Calculated properties

Calculations on zinc blende AlN with Lu on 50% of the cation sites (stress-free, one quasi-random Al24Lu24N48 cell) with DFT-PBEsol (remark: not checked against measurements) yield a unit-cell parameter a of 4.725 Å.